First-principles data

Xe (Im-3m)
functional: r2SCAN+rVV10
structural energy difference ΔE relative to the fcc phase: 10.27 meV atom⁻¹

Kr (P6_3/mmc)
functional: rVV10
structural energy difference ΔE relative to the fcc phase: -0.03 meV atom⁻¹